- Si0.5Ge0.5(100), with OH on each dimer's Si and H on its Ge, on alternate sides of the row, surface Si atom (bonded to O and Si, and to 2 O of the adsorbate; 1.1 Å below the adsorbate-free surface's top heavy atom) beside reacted RuO4 (split into O2Ru (on Ge and Si), O (on Si) and O (on Ge and Si)), coverage 0.82 per nm²: r2SCAN+rVV10 (remark: one random arrangement of the alloy; other products may be lower) interatomic distance between bonded Si and O atoms 1.63 angstrom, interatomic distance between bonded Si atoms 2.29 angstrom, minimum substrate–adsorbate bond length d(Si–O) 1.62 angstrom, longest Si–O bond length to the adsorbate 1.69 angstrom
- (101)-oriented α-cristobalite SiO2 with 4.9 × 10¹⁴ surface NH2 groups/cm², surface Si atom (bonded to 3 O, and to O of the adsorbate; 1.6 Å below the adsorbate-free surface's top heavy atom) beside reacted O3 (split into H2NO (with NH2 from the slab, with no bond to the surface) and O2 (on Si)), coverage = 0.61/nm2: r2SCAN+rVV10 (remark: one of several forms of this termination; the surface is metastable, as it has a lower form; other products may be lower) interatomic distance between bonded Si and O atoms 1.61 angstrom, Si(surface)-O(adsorbate) bond distance 1.66 angstrom